With HSE06 hybrid DFT, we obtain for the (1 0 0) surface of Ag2InGaSe2Te2 (space group C2) (film thickness 9.3 Å) (remark: doubtful: the cells may differ in a second way, such as a distortion that only some of them made, so their differences needn't come from the stated change) a calculated smallest direct gap of 2.341 eV.
With HSE06 hybrid DFT, we obtain for the (1 0 0) surface of Pd7AlGe2 (space group I4/mmm) (film thickness 8.0 Å) a calculated band gap of 0.00 eV.